Computed values

Crystal; Case; Theory; Remark; Energy change from the stoichiometric interface (relative to F2 at 0 K, uncorrected) [eV per F added]
TaN/o-Hf0.5Zr0.5O2/TaN stack in short circuit ((001)-oriented Pca2_1 film, Ta-terminated (111) electrodes); thickness 8 cation planes, ordered alloy, NaCl-type TaN strained to the film, abrupt single-domain model, cubic fluorite as the polarization reference, top interface with 1/2 additional F per outermost cation, polarization down (away from the top); r2SCAN+rVV10; "not checked against measurements; an electrode reconstructed; an electrode reconstructed in the reference capacitor; includes any change in the interface's reconstruction"; -4.30